Within LAK, LaFBrI (R3m) (remark: doubtful: it includes the strain energy of another functional's geometry) is found to have a formation energy of -3.1 eV/atom.

Within r2SCAN meta-GGA, beryllia (No. 216) is found to have a density of 3.037 g/cm³, a mean distance to the nearest neighbour of 1.644 Å, a lattice constant a of 3.796 Å and a mean distance from the O site to its 4 nearest neighbours of 1.644 Å. In the lab, BeO (P63mc) shows a density of 3000 kg/m³, or 3 g/cm³ (300 K).

Within DFT (PBEsol), TiBa2GeO6 (No. 225) is found to have a shear modulus (Hill average) of 115.0 GPa, a Young's modulus (Hill average) of 283.7 GPa, an elastic constant C11 of 293.8 GPa, an elastic constant C12 of 119.1 GPa and an elastic constant C44 of 138.2 GPa.

SnSi3 (Pmmn) (-0.75% biaxial strain in the (010) plane) was studied in DFT (PBEsol) (remark: without LO-TO splitting), where its highest zone-center phonon equals 495 cm-1.

Within SOGGA11, InNb6Mo (No. 200) is found to have a theoretical band gap of 0.0 eV.

Within GW (G0W0 from HSE06), InCuMgS3 (No. 8) is found to have a theoretical band gap of 1.6 eV.

Within rev-vdW-DF2+U, Cd2P2O7 (C2/m) is found to have a theoretical smallest direct gap of 3.615 eV.

BiTl2YSe4 (No. 10) was studied in r2SCAN meta-GGA, where its electron effective mass equals 0.23 m_e.

Ga2AlSb3 (I-4m2) (+2.4% uniaxial strain along [100]) was studied in OFR2, where its energy relative to the unstrained cell equals 4.920 meV/atom and its uniaxial stress, positive in tension equals 1.948 GPa.

Within r²SCAN+rVV10, BaMg4Ga2Si (P4/mmm) is found to have a density of states within about 0.2 eV of the Fermi level of 0.325 states/eV per atom.

Cu2PbSTeSe (P21) was studied in AM05 (remark: doubtful: it includes the strain energy of another functional's geometry), where its formation energy equals -0.1 eV/atom.

AgZnPt2La (No. 22) was studied in DFT (PBEsol), where its volume equals 20 Å³/atom.

Within DFT (PBEsol), Pd3CoNb2 (No. 5) is found to have a bulk modulus of 222 GPa.

calcium metavanadate (No. 12) was studied in r2SCAN meta-GGA, where its theoretical band gap equals 3.1 eV.

Zn2HgCdS4 (No. 111) was studied in SG4, where its hole mass (harmonic mean over directions) equals 0.259 m_e.

CsBeBr3 (Cmc21) was studied in r2SCAN meta-GGA, where its hole mass (harmonic mean over directions) equals 1.738 m_e and its highest zone-centre vibration of the computed cell equals 544.8 cm⁻¹.